With PET-OMat-S+D3(BJ) (machine-learned potential), we obtain for cubic SrTiO3 (-1% uniaxial deformation along [110]) an energy relative to the unstrained cell of 1.042 meV/atom and a uniaxial stress, positive in tension of -2.807 GPa.
With PBEsol, we obtain for Na2Ge2Se5 (Cmcm, orthorhombic) (-2.4% [010] uniaxial strain, lateral dimensions fixed) an energy relative to the unstrained cell of 1.691 meV/atom and a uniaxial stress, positive in tension of -0.653 GPa.